Computed values

[r2SCAN+rVV10 on rev-vdW-DF2 geometries] clean β-Mo2N(001) slab, ordered monolayer of the thiol C12H26S (R-SH → RS* + ½ H2, R = dodecyl), areal density 3.69 nm⁻², 2-molecule supercell (remark: not checked against measurements; r2SCAN+rVV10's magnetism here may be an artefact; the uncoated surface has a lower, rebuilt form): reaction energy per molecule (from the uncoated surface and the gas, negative if favourable) = -3.13 eV